Computed values

An In atom (bonded to 6 O; 2.74 Å from the defect) at interstitial H (charge -1; as a hydroxyl; nearest metals Zn at 2.3 Å, In at 2.5 Å, In at 2.6 Å, In at 2.7 Å and In at 2.9 Å) in amorphous InGaZnO$_{4}$ generated with a cooling rate of 270 K/ps was studied in LAK on r²SCAN geometries (remark: such values missed their lab check, which had only other elements; a learned potential made the glass; metals trap two of the electrons, and in HSE06 such forms are almost never as stable as charge +1), where its nuclear quadrupole interaction constant C_Q(¹¹⁵In) equals -288 MHz.